DFT results

DFT (PBEsol) gives Ti2CGe MAX phase [P6_3/mmc] (at p = 3 GPa) a lattice constant a of 3.035 Å, a lattice constant c of 12.81 Å, a density of 5.860 g/cm³, a mean distance to the nearest neighbour of 2.247 Å, a shortest distance from Ge to its first shell of neighbours of 2.699 Å and a longest distance from Ge to its first shell of neighbours of 3.035 Å. Experimentally, Ti2CGe (MAX phase, P63/mmc) at ambient pressure has a = 3.07, c = 12.93 Å. Experimentally, Ti2CGe (P63/mmc) at ambient pressure has a density of 5.68 g/cm³ (theoretical density from lattice parameters).